crystal  space group  method  computed electronic band gap [eV]
AgRhS2  P21/m  r²SCAN+D4  0.9
Sr3B2N4  Pm-3m  HSE06 with spin-orbit coupling  3.1
Sr4Zn3Al  Pmm2  DFT-r2SCAN  0.0
Ag16Be8Si8Te31Se  P1  HSEsol  1.7
indium orthovanadate  Cmcm  an optimally tuned hybrid with spin-orbit coupling  5.3
Ga24Al7SbN32  P1  r²SCANh  1.6
Sr24Ti7SnO40  I-4m2  r²SCANh  4.0
TlZnF3  P63/mmc  DFT-HSE06  5.6
PbTa2O6  Pnma  QSGW  5.0
BiScS3  R3c  HSE06 with spin-orbit coupling  1.6
langasite-type barium niobium gallium silicate  -  DD-r²SCANH with spin-orbit coupling  6.8
Lu8Bi7TaO32  C2  DFT-HSE06  2.5